Calculated properties

We ran r2SCAN on AlIn3P2AsSb (P1) (+1% uniaxial strain along [010]) and found that its strain energy is 0.506 meV atom⁻¹ and its uniaxial tensile stress (negative in compression) is 0.606 GPa.

We ran MACE-MPA-0 (machine-learned potential) on CdHgZn2S4 (R3m) (-4.5% uniaxial strain along [11-20]) and found that its strain energy is 8.927 meV atom⁻¹ and its uniaxial tensile stress (negative in compression) is -2.759 GPa.

We ran LDA on wurtzite CdS (P63mc) (+3% biaxial strain in the (0001) plane) and found that its strain energy is 12.72 meV atom⁻¹ and its average in-plane normal stress (+ tensile, − compressive) is 2.905 GPa.

When 2H-SiC (P63mc) (-1.5% uniaxial strain along [0001]) is calculated with SevenNet-0 (machine-learned potential), the strain energy is 2.719 meV atom⁻¹ and the uniaxial tensile stress (negative in compression) is -5.574 GPa.